r²SCAN+rVV10 predicts that monoclinic RbV5Te8 (rubidium vanadium telluride) [C2/m] has a plasma frequency ω_p of 0.71 eV, a square root of the mean-square Fermi velocity of 1.14 ×10⁵ m/s, an electrical resistivity times electron MFP of 148 ×10⁻¹⁶ Ω m², a lowest plasma frequency ω_p of 0.60 eV, a highest plasma frequency ω_p in any direction of 0.80 eV and a product of bulk resistivity and mean free path (ρ_0λ) along the optimal axis of 112 ×10⁻¹⁶ Ω m².

r2SCAN gives monoclinic Y-Zn-Al compound Y2Zn3Al [Cm] a plasma frequency ω_p of 3.42 eV, a square root of the mean-square Fermi velocity of 4.39 ×10⁵ m/s, an electrical resistivity times electron MFP of 19.7 ×10⁻¹⁶ Ω m², a lowest plasma frequency ω_p of 3.16 eV, a highest plasma frequency ω_p in any direction of 3.74 eV and a product of bulk resistivity and mean free path (ρ_0λ) along the optimal axis of 17.0 ×10⁻¹⁶ Ω m².